Computed values

## YPd₄Sn (space group Pbam)
r²SCAN results
Fermi-level DOS projected onto Y 4d orbitals (per eV per Y atom): 0.58
Fermi-level DOS projected onto Pd 4d orbitals (per eV per Pd atom): 0.25
Fermi-level DOS projected onto Sn 5s orbitals (per eV per Sn atom): 0.067
Fermi-level DOS projected onto Sn 5p orbitals (per eV per Sn atom): 0.60

## Li₂As (space group P6̄2c)
r²SCAN results
Fermi-level DOS projected onto As 4s orbitals (per eV per As atom): 0.005
Fermi-level DOS projected onto As 4p orbitals (per eV per As atom): 0.47

## La3PTe2 (space group Immm)
r²SCAN+rVV10 results
Fermi-level DOS projected onto La 5d orbitals (per eV per La atom): 0.72
Fermi-level DOS projected onto La 4f orbitals (per eV per La atom): 0.12
Fermi-level DOS projected onto P 3p orbitals (per eV per P atom): 0.058
Fermi-level DOS projected onto Te 5s orbitals (per eV per Te atom): 0.003
Fermi-level DOS projected onto Te 5p orbitals (per eV per Te atom): 0.062

## Sc₂Ir₂Ga₃ (space group C2/m)
r²SCAN results
Fermi-level DOS projected onto Sc 3d orbitals (per eV per Sc atom): 0.65
Fermi-level DOS projected onto Ir 5d orbitals (per eV per Ir atom): 0.26
Fermi-level DOS projected onto Ga 4s orbitals (per eV per Ga atom): 0.033
Fermi-level DOS projected onto Ga 4p orbitals (per eV per Ga atom): 0.31

## Ti4V2Al3N3 (space group C2/c)
r²SCAN results
Fermi-level DOS projected onto Ti 3d orbitals (per eV per Ti atom): 0.56
Fermi-level DOS projected onto V 3d orbitals (per eV per V atom): 0.90
Fermi-level DOS projected onto Al 3p orbitals (per eV per Al atom): 0.090
Fermi-level DOS projected onto N 2p orbitals (per eV per N atom): 0.053

## V2IrPd3 (space group Pmm2)
r²SCAN results
Fermi-level DOS projected onto V 3d orbitals (per eV per V atom): 1.23
Fermi-level DOS projected onto Ir 5d orbitals (per eV per Ir atom): 0.41
Fermi-level DOS projected onto Pd 4d orbitals (per eV per Pd atom): 0.30

## NiTe (space group R3m)
r²SCAN results
Fermi-level DOS projected onto Ni 3d orbitals (per eV per Ni atom): 0.55
Fermi-level DOS projected onto Te 5s orbitals (per eV per Te atom): 0.037
Fermi-level DOS projected onto Te 5p orbitals (per eV per Te atom): 0.41

## Gd₂IrAl₄Ge₂ (space group I4/mmm)
r²SCAN results
Fermi-level DOS projected onto Gd 5d orbitals (per eV per Gd atom): 0.45
Fermi-level DOS projected onto Gd 4f orbitals (per eV per Gd atom): 0.032
Fermi-level DOS projected onto Ir 5d orbitals (per eV per Ir atom): 0.13
Fermi-level DOS projected onto Al 3p orbitals (per eV per Al atom): 0.095
Fermi-level DOS projected onto Ge 4s orbitals (per eV per Ge atom): 0.007
Fermi-level DOS projected onto Ge 4p orbitals (per eV per Ge atom): 0.14

## La₂Ag₂In (space group P4/mbm)
r²SCAN results
Fermi-level DOS projected onto La 5d orbitals (per eV per La atom): 1.09
Fermi-level DOS projected onto La 4f orbitals (per eV per La atom): 0.12
Fermi-level DOS projected onto Ag 4d orbitals (per eV per Ag atom): 0.048
Fermi-level DOS projected onto In 5s orbitals (per eV per In atom): 0.020
Fermi-level DOS projected onto In 5p orbitals (per eV per In atom): 0.61

## Sc₃Pt₄Si₄ (space group Immm)
r²SCAN results
Fermi-level DOS projected onto Sc 3d orbitals (per eV per Sc atom): 0.58
Fermi-level DOS projected onto Pt 5d orbitals (per eV per Pt atom): 0.17
Fermi-level DOS projected onto Si 3p orbitals (per eV per Si atom): 0.20

## Ca₂Zn₃Ga₅ (space group P4̄m2)
r²SCAN results
Fermi-level DOS projected onto Ca 3d orbitals (per eV per Ca atom): 0.31
Fermi-level DOS projected onto Zn 3d orbitals (per eV per Zn atom): 0.010
Fermi-level DOS projected onto Ga 4s orbitals (per eV per Ga atom): 0.041
Fermi-level DOS projected onto Ga 4p orbitals (per eV per Ga atom): 0.28

## Sr₂Ir₄Sn₃Sb (space group P4̄m2)
r²SCAN results
Fermi-level DOS projected onto Sr 4d orbitals (per eV per Sr atom): 0.40
Fermi-level DOS projected onto Ir 5d orbitals (per eV per Ir atom): 0.46
Fermi-level DOS projected onto Sn 5s orbitals (per eV per Sn atom): 0.050
Fermi-level DOS projected onto Sn 5p orbitals (per eV per Sn atom): 0.32
Fermi-level DOS projected onto Sb 5s orbitals (per eV per Sb atom): 0.029
Fermi-level DOS projected onto Sb 5p orbitals (per eV per Sb atom): 0.50